We ran PBEsol on ordered Ga0.5Al0.5P (C2/m) (at 2 GPa) (remark: doubtful) and found that its average ε_∞ is 12.01 and its static refractive index n(0) averaged over directions is 3.465. When Zn2NiSc3 (P4/mmm) is calculated with optB88-vdW, the mean atomic volume is 18 Å³/atom. When ordered Cd0.5Zn0.5SnAs2 (I-4) (at 3 GPa) is calculated with HSE06, the calculated bandgap energy is 0.7 eV. We ran r2SCAN on Li3Tl2Br5 (C2/m) (+1% biaxial strain in the (001) plane) and found that its softest optical mode frequency at q = 0 (negative if unstable) is 27.96 cm-1, its average ε_∞ is 3.656 and its static refractive index n(0) averaged over directions is 1.912. When La2Y2O (P4/mmm) (cell parameters taken from Y2Sc2O) is calculated with r2SCAN, the calculated bandgap energy is 0.0 eV. When SnCdLi2S4 (I-42m) is calculated with HSE06, the E_f is -1.0 eV per atom. When AlZnBO4 (I-4) (at 12 GPa) is calculated with PBEsol, the low-frequency dielectric constant is 7. When Ga2NSb (P-4m2) is calculated with PBEsol, the mean atomic volume is 19 Å³/atom. We ran r2SCAN on ordered SrMgSi0.5Ge0.5 (P4mm) (-2.25% [110] uniaxial strain) (remark: without LO-TO splitting) and found that its highest optical phonon frequency at Γ is 300 cm-1. When Cd3Hg3Se2Te4 (Cm) (-1.2% uniaxial strain along [010]) is calculated with PET-MAD-S 1.6 (machine-learned potential) (remark: without LO-TO splitting), the highest optical phonon frequency at Γ is 170 cm-1. When CsMg4PAs2 (P4/mmm) (+1% biaxial strain in the (100) plane) is calculated with r2SCAN, the low-frequency dielectric constant is 13. When orthorhombic GaLaO3 (Pnma) is calculated with r2SCAN (remark: without LO-TO splitting), the highest optical phonon frequency at Γ is 708 cm-1. We ran LDA on cubic perovskite TaRbO3 (cell parameters taken from KTaO3) and found that its average ε_∞ is 5.696, its static refractive index n(0) averaged over directions is 2.387 and its extraordinary minus ordinary refractive index is 0.000. We ran HSE06+D3 on NO2 (P-1) (at 4 GPa) (remark: doubtful: two programs disagree under rVV10) and found that its volume change is -19.03 %. When NbPt (Pmma) is calculated with r2SCAN, the density of states N(E) averaged over approximately E_F ± 0.2 eV is 0.823 states/eV per atom, the Fermi velocity averaged over the Fermi surface is 4.228 10⁵ m/s, the free-carrier plasma energy averaged over all directions is 5.793 eV and the direction-averaged ρλ is 8.596 10⁻¹⁶ Ω m². We ran HSE06 on wulfenite (MoPbO4) and found that its calculated bandgap energy is 3.7 eV. When As2OSeS (P1) is calculated with AM05 (remark: doubtful: the cells may differ in a second way, such as a distortion that only some of them made, so their differences needn't come from the stated change), the calculated min. direct gap is 1.216 eV. We ran SevenNet-0 (machine-learned potential) on ZrPtAl (P63/mmc) and found that its softest optical mode frequency at q = 0 (negative if unstable) is -72.87 cm-1. We ran HSE06+D3(BJ) on PtZrHf2Se7Te (Pm) (remark: doubtful: it includes the strain energy of another functional's geometry) and found that its mixing enthalpy with respect to Pm Hf2Zr2Se7Te and Pm Hf2Pt2Se7Te is 23.11 meV atom⁻¹. We ran vdW-DF2 on AgCo3NbTa (R3m) and found that its E_f is 0.2 eV per atom. We ran r2SCAN on ordered Rb0.6Li0.4I (Immm) and found that its mean atomic volume is 39 Å³/atom. We ran LDA+U on YLiO2 (P63/mmc) and found that its harmonic mean of the directional hole effective masses is 1.305 m₀, its second-order elastic constant C11 is 201.9 GPa, its second-order elastic constant C12 is 68.59 GPa, its second-order elastic constant C13 is 54.10 GPa and its second-order elastic constant C33 is 235.7 GPa. When GaBN2 (Pmc21) is calculated with HSE06+BSE, the n at 589 nm including e–h interaction is 2.284. We ran WC on Lu2Se3 (P-3m1) (remark: doubtful: it includes the strain energy of another functional's geometry) and found that its relative total energy (R-3c phase taken as zero) is 35.96 meV atom⁻¹. When GaInBP3 (Cm) is calculated with PET-MAD-S 1.6 (machine-learned potential), the E_f is -0.3 eV per atom. When AuVNb2 (Ama2) (cell parameters taken from Nb2VRh) is calculated with HSE06, the density of states N(E) averaged over approximately E_F ± 0.2 eV is 0.573 states/eV per atom, the spin polarisation in the vicinity of the Fermi level is 18.83 % and the maximum local spin moment is 1.585 μ_B. Measurements on unstrained Si (diamond, Fd-3m) find a highest zone-centre phonon of 520.2 cm⁻¹ (single crystal, 298 K, Raman scattering). We ran SevenNet-0 (machine-learned potential) on open-framework Si (Si24) (sheared by +3.38% between the [010] and [001] axes) (remark: without LO-TO splitting) and found that its highest optical phonon frequency at Γ is 430 cm-1. When Nb2W5 (R-3m) (-0.5% biaxial strain in the (0001) plane) is calculated with PBEsol (remark: without LO-TO splitting), the highest optical phonon frequency at Γ is 244 cm-1. We ran rMS-RPBEl on ordered BaTe0.75Se0.25 (Pm-3m) and found that its E_f is -1.9 eV per atom. When Cd4SeTe3 (I-42m) is calculated with r2SCAN, the a is 6.453 Å, the cell length c is 12.89 Å, the theoretical density is 5.639 g/cc and the mean NN distance is 2.737 Å. We ran GFN1-xTB (tight binding) on ordered Ge0.3Si0.7 (Imm2) and found that its mean atomic volume is 23 Å³/atom. When GaNa2LuS4 (I-4) (cell parameters taken from LuAg2GaS4) is calculated with HSE06, the calculated min. direct gap is 4.151 eV.